Calculated properties

## tolbachite (CuCl₂) [C2/m, No. 12]
BEEF-vdW, with its ensemble's spread results
formation enthalpy: -0.64 eV atom⁻¹
expt.: formation enthalpy -220 kJ/mol (298 K)

## HoCoO₃ [Pnma, No. 62]
DFT (PBE) results
formation enthalpy: -2.30 eV atom⁻¹

## Ba₆BiB₃S₁₂ [P2₁/c, No. 14]
rVV10 results
formation enthalpy: -1.52 eV atom⁻¹

## tetragonal Pb₃O₄
RPBE results
formation enthalpy: -0.92 eV atom⁻¹
expt.: formation enthalpy -734.7 kJ/mol, or -1.088 eV/atom (tetragonal, 298 K)